A B-on-Al substitution complexed with a N monovacancy in wurtzite aluminum nitride [P63mc] (q = -1, point group C1) was studied in DFT (r2SCAN), where its mean separation of the defect's boron atom from 2 neighbouring nitrogen atoms equals 1.544 angstrom and its net spin magnetic moment equals 0 Bohr magnetons.